Computed values

1. 4H-silicon carbide, Cd_C, 4H phase, C h-site, charge q = 0, 2 unpaired spins, defect density 1e20 cm⁻³: r2SCAN + T-matrix and Boltzmann transport (remark: this method missed its lab check; leaves out scattering by the defect's spin or reorientation) mean phonon-defect scattering rate (2 THz) 5.0 ns⁻¹, mean phonon-defect scattering rate (3 THz) 640 ns⁻¹, mean phonon-defect scattering rate (4 THz) 76 ns⁻¹, mean phonon-defect scattering rate (6 THz) 130 ns⁻¹, mean phonon-defect scattering rate (8 THz) 200 ns⁻¹, mean phonon-defect scattering rate (12 THz) 160 ns⁻¹